| Formula | System | Theory | Remark | Result |
|---|---|---|---|---|
| (-111) facet of monoclinic HfO2 bearing 2.3 terminal and 6.9 bridging chlorine atoms per square nanometer | reaction Cl* + aniline → NHPh* + HCl, slab cell with a surface area of 1.31 nm² | optB88-vdW//r2SCAN+rVV10 | not checked against measurements; includes the strain of a crowded layer | reaction energy to the adsorbed products, relative to the separated reactants 0.44 eV; E(separated products) − E(separated reactants) 0.70 eV; E_des of the gaseous product 0.26 eV |
| non-crystalline SiO2 with 4.1 surface OH groups per square nanometer | reaction [C6H5O3P]H* + Ru(EtCp)2 → [C6H5O3P]Ru(EtCp)* + EtCpH (Ru(EtCp)2 = bis(ethylcyclopentadienyl)ruthenium) at a full inhibitor layer of phenylphosphonic acid (bound by PhPO3H2 + OH* → PC6H6O3* + H2O; 3.4 per nm²), less one molecule per cell,, slab cell with a surface area of 1.45 nm² | rev-vdW-DF2//r2SCAN+rVV10 | not checked against measurements; one patch of a glass that a learned potential made; the slab has a lower form | reaction energy to the adsorbed products, relative to the separated reactants 0.48 eV |
| bare TiN(100) | reaction Ru(tmm)(CO)3 → Ru(tmm)(CO)2* + CO* (Ru(tmm)(CO)3 = tricarbonyl(trimethylenemethane)ruthenium) at a full inhibitor layer of dichlorodimethylsilane (bound by SiMe2Cl2 → SiC2H6Cl* + Cl*; 1.7 per nm²), 1.78 nm² cell | optB88-vdW//r2SCAN+rVV10 | not checked against measurements | reaction energy to the adsorbed products, relative to the separated reactants -0.27 eV |